DFT results

orthorhombic SrNbO<sub>3</sub>, v<sub>O</sub> (q = 0), oxygen chemical potential at its upper limit | r2SCAN | formation energy E<sub>f</sub> 6.56 eV
orthorhombic SrPd<sub>2</sub>In<sub>5</sub> (Immm, #71), v<sub>In</sub> (q = 0), indium chemical potential at its upper limit | r2SCAN | formation energy E<sub>f</sub> 1.01 eV
LiAgO (I4/mmm), neutral O vacancy, O-rich | HSE06 | formation energy E<sub>f</sub> 2.73 eV
orthorhombic KPbVO<sub>4</sub> (Pnma, #62), Va<sub>O</sub> (q = 0), oxygen chemical potential at its upper limit | PBEsol | formation energy E<sub>f</sub> 4.66 eV
monoclinic lithium dysprosium double tungstate (P2/c, #13), v<sub>O</sub> (q = 0), oxygen chemical potential at its upper limit | r2SCAN | formation energy E<sub>f</sub> 5.26 eV
tetragonal LiCu<sub>5</sub>B<sub>12</sub>O<sub>24</sub> (I-4, #82), v<sub>O</sub> (q = 0), oxygen chemical potential at its upper limit | r2SCAN | formation energy E<sub>f</sub> 0.88 eV
Dy2Be2GeO7 (P-421m), neutral O vacancy, O-rich | r2SCAN | formation energy E<sub>f</sub> 4.35 eV
monoclinic Sr<sub>3</sub>Ga<sub>3</sub>N<sub>5</sub> (C2/c, #15), v<sub>N</sub> (q = 0), nitrogen chemical potential at its upper limit | r2SCAN | formation energy E<sub>f</sub> 2.01 eV
orthorhombic Cd<sub>3</sub>Zn<sub>2</sub>TeSe<sub>4</sub> (Imm2, #44), v<sub>Cd</sub> (q = 0), cadmium chemical potential at its upper limit | r²SCAN+rVV10 | formation energy E<sub>f</sub> 2.39 eV
hexagonal Cu<sub>2</sub>HfGa (P6<sub>3</sub>/mmc, #194), v<sub>Ga</sub> (q = 0), gallium chemical potential at its upper limit | r²SCAN+rVV10 | formation energy E<sub>f</sub> 2.71 eV
CaZnSi3O8 (P-1), neutral Si vacancy, Si-rich | r2SCAN | formation energy E<sub>f</sub> 12.52 eV
orthorhombic Ca<sub>2</sub>InN (Cmcm, #63), v<sub>In</sub> (q = 0), indium chemical potential at its upper limit | LDA | formation energy E<sub>f</sub> 1.38 eV
perovskite lanthanum rhodate, v<sub>O</sub> (q = 0), oxygen chemical potential at its upper limit | r2SCAN | formation energy E<sub>f</sub> 3.68 eV
AgPSe (Pnma), neutral Ag vacancy, Ag-rich | r2SCAN | formation energy E<sub>f</sub> 0.20 eV
triclinic Sr<sub>4</sub>SnN<sub>4</sub> (P-1, #2), v<sub>N</sub> (q = 0), nitrogen chemical potential at its upper limit | r²SCAN+rVV10 | formation energy E<sub>f</sub> 1.20 eV
tetragonal Sr<sub>2</sub>PtN<sub>2</sub> (I4/mmm, #139), v<sub>N</sub> (q = 0), nitrogen chemical potential at its upper limit | r2SCAN | formation energy E<sub>f</sub> 1.52 eV
rhombohedral LiBiGe<sub>3</sub>Te<sub>5</sub> (R3m, #160), v<sub>Te</sub> (q = 0), tellurium chemical potential at its upper limit | r2SCAN | formation energy E<sub>f</sub> 1.58 eV
orthorhombic sodium metasilicate (Cmc2<sub>1</sub>, #36), v<sub>O</sub> (q = 0), oxygen chemical potential at its upper limit | HSE06 | formation energy E<sub>f</sub> 5.79 eV
hexagonal Zr<sub>2</sub>GaN (P6<sub>3</sub>/mmc, #194), v<sub>N</sub> (q = 0), nitrogen chemical potential at its upper limit | r2SCAN | formation energy E<sub>f</sub> 4.80 eV
kesterite-type CZTSe, v<sub>Se</sub> (q = 0), selenium chemical potential at its upper limit | r2SCAN | formation energy E<sub>f</sub> 1.97 eV
tetragonal Sr<sub>10</sub>MnRu<sub>4</sub>O<sub>20</sub> (I4/m, #87), v<sub>O</sub> (q = 0), oxygen chemical potential at its upper limit | r2SCAN | formation energy E<sub>f</sub> 3.58 eV
tetragonal CaLaPt (P4/mmm, #123), v<sub>La</sub> (q = 0), lanthanum chemical potential at its upper limit | r2SCAN | formation energy E<sub>f</sub> 3.31 eV
wolframite-type magnesium tungsten oxide, v<sub>O</sub> (q = 0), oxygen chemical potential at its upper limit | r2SCAN | formation energy E<sub>f</sub> 5.58 eV
monoclinic Ca<sub>2</sub>NdNbO<sub>6</sub> (Pc, #7), v<sub>O</sub> (q = 0), oxygen chemical potential at its upper limit | HSE06 | formation energy E<sub>f</sub> 6.27 eV
MnCo2Ga4 (R-3m), neutral Mn vacancy, Mn-rich | r2SCAN | formation energy E<sub>f</sub> 1.02 eV
Mn2Fe5Al (I4/mmm), neutral Fe vacancy, Fe-rich | r2SCAN | formation energy E<sub>f</sub> 1.52 eV
Na3Sr2TaO6 (C2/m), neutral O vacancy, O-rich | r2SCAN | formation energy E<sub>f</sub> 6.52 eV
orthorhombic CsCuZrSe<sub>3</sub> (Cmcm, #63), v<sub>Cu</sub> (q = 0), copper chemical potential at its upper limit | r2SCAN | formation energy E<sub>f</sub> 0.69 eV
rhombohedral CuGeAsTe (R3m, #160), v<sub>Te</sub> (q = 0), tellurium chemical potential at its upper limit | r²SCAN+rVV10 | formation energy E<sub>f</sub> 1.74 eV
orthorhombic Sm<sub>2</sub>Ir<sub>3</sub>Ga<sub>9</sub> (Cmcm, #63), v<sub>Ga</sub> (q = 0), gallium chemical potential at its upper limit | r2SCAN | formation energy E<sub>f</sub> 2.02 eV
α-gadolinium molybdate, v<sub>Mo</sub> (q = 0), molybdenum chemical potential at its upper limit | r2SCAN | formation energy E<sub>f</sub> 11.47 eV
orthorhombic SrGaP (Pnma, #62), v<sub>Ga</sub> (q = 0), gallium chemical potential at its upper limit | r2SCAN | formation energy E<sub>f</sub> 0.97 eV